Computed values

formula	symmetry	system	functional	result
Zr5C4	#166	-	MACE-MPA-0 (machine-learned potential)	heat of formation -0.8 eV/atom
Hf4ZrBN4	I4/m	-	MACE-MPA-0 (machine-learned potential)	heat of formation -1.6 eV/atom
AgAu5In4Sb4	#2	under biaxial strain of +1.5% in the (100) plane	GGA-PBEsol	V/N 24 Å³/atom
Ni9Cd3CN2	#164	-	PBEsol+DMFT	largest persistent d-electron local moment in the paramagnet 0.102 Bohr magnetons; largest instantaneous d-shell magnetic moment 1.014 Bohr magnetons; effective mass enhancement 1.440
NaBaHgBi	#216	-	HSE	heat of formation -0.7 eV/atom
HfPd6Ge6	#191	-	PET-OMat-S (machine-learned potential)	V/N 17 Å³/atom
Al3CoNi	#156	-	EAM (force field)	frequency of the lowest Γ-point optical mode (negative values denote imaginary frequencies) 107.1 cm⁻¹
GaAl3BAs5	#160	ordered R3m structure with 7% unlike-atom pairs	r²SCAN	computed band gap 0.4 eV